DFT results

PBEsol ΔSCF on HSE06 geometries run on SiO2 on (001)-oriented Si0.75Ge0.25 strained to match the silicon lattice, Si atom (bonded to 2 O at 1.64 to 1.65 Å and 2 Si at 2.31 to 2.33 Å; 0.9 Å into the Si0.75Ge0.25 from the interface) in a stack (remark: atoms' shifts narrowly missed their lab check; one small model of the interface; the alloy is an ordered stand-in; the frozen core made Si's shifts 12% too large in test molecules) finished: ΔBE(Si 2p) vs. the Si0.75Ge0.25 interior mean = 1.48 eV, Si 2p BE shift due to initial-state effects, relative to the average BE inside the Si0.75Ge0.25 = 0.77 eV, core-hole screening contribution to the Si 2p shift with respect to the average line in the interior of the Si0.75Ge0.25 = 0.71 eV